Calculated properties

When Ni4Au (space group R-3m) (at 6 GPa) is calculated with LDA, the density of states within about 0.2 eV of the Fermi level is 1.602 states/eV per atom, the spin polarisation near the Fermi level is -75.20 % and the largest spin moment on one atom is 0.621 μB. When GaAl4Pt (space group P4/mmm) is calculated with r2SCAN, the resistivity times mean free path, ρλ (along c) is 18.67 10⁻¹⁶ Ω m². When YLiAu4 (space group R3m) is calculated with PET-MAD-S 1.6 (machine-learned potential), the formation energy is -0.64 eV/atom. We ran HSE06 on ordered PtIn0.5Ga0.5 (space group P4/mmm) (remark: without LO-TO splitting) and found that its highest zone-center phonon frequency is 183 cm-1. When Zn3Cd3MgS7 (space group R3m) is calculated with PBEsol, the formation energy is -0.81 eV/atom. When ScSb2SeS3Br (space group Cm) is calculated with r2SCAN, the mean electronic relative permittivity is 8.415 and the long-wavelength refractive index (mean over directions) is 2.901. When Sn2Si3C4Ge (space group P3m1) (-0.5% uniaxial strain along [11-20]) is calculated with HSE06, the density of states within about 0.2 eV of the Fermi level is 0.081 states/eV per atom, the energy relative to the unstrained cell is 0.263 meV/atom and the uniaxial stress, positive in tension is -1.251 GPa. When Rh2HgO4 (space group Fd-3m) is calculated with PET-MAD-S 1.6 (machine-learned potential), the shear modulus (Hill average) is 33.91 GPa, the Young's modulus (Hill average) is 95.28 GPa, the elastic constant C11 is 195.7 GPa, the elastic constant C12 is 152.8 GPa, the elastic constant C44 is 46.08 GPa and the Poisson's ratio (Hill average) is 0.405. We ran PET-OMat-S (machine-learned potential) on Ag2GeS2Te (space group Imm2) and found that its shear modulus (Hill average) is 15.48 GPa, its Young's modulus (Hill average) is 41.67 GPa, its Poisson's ratio (Hill average) is 0.346, its longitudinal speed of sound in a polycrystal is 3.578 km/s, its transverse speed of sound in a polycrystal is 1.738 km/s and its elastic Debye temperature is 196.4 K. We ran HSE06 on cubic spinel zinc gallate (+1.5% uniaxial strain along [110]) and found that its volume is 10.4 Å³/atom. We ran N12 on CuRhMo3Ti3 (space group R3) and found that its density of states within about 0.2 eV of the Fermi level is 0.841 states/eV per atom. We ran PET-MAD-S 1.6 (machine-learned potential) on PbIrZrLi (space group F-43m) and found that its formation energy is -0.50 eV/atom. When ZrZnCu2Se4 (space group I-4) is calculated with r2SCAN, the mean electron effective mass is 0.59 m_e. We ran optB88-vdW on CsBaBr3 (space group R-3c) and found that its mean electron effective mass is 0.40 m_e. When VReB2 (space group Amm2) is calculated with HSEsol, the density of states within about 0.2 eV of the Fermi level is 0.353 states/eV per atom and the mean Fermi velocity is 6.076 10⁵ m/s. When PdCo4Fe (space group P3m1) is calculated with PBEsol+SOC, the density of states within about 0.2 eV of the Fermi level is 1.099 states/eV per atom, the largest spin moment on one atom is 2.424 μB and the largest orbital moment on one atom, in size is 0.097 μB.